Computed values

DFT-r2SCAN predicts that Te at the Σ3 (111)[1-10] symmetric tilt grain boundary in fcc Cu (substituting for Cu on the boundary plane, one solute atom per 0.66 nm²) (remark: this method missed its lab check) has an E_seg relative to a substitutional site in bulk Cu (negative if bound) of 0.02 eV.

rev-vdW-DF2 predicts that Zr at the coherent interface of Cu(111) with two sheets of h-BN (one solute atom per 0.66 nm², matched at 1:1 surface cells, rotated by 0°, BN strained by 0.7% and 0.7%) (remark: not checked against measurements; an idealized interface, with no sites tried inside the BN) has a solute binding energy at the most stable site relative to a substitutional site in bulk Cu, negative if bound of -0.36 eV.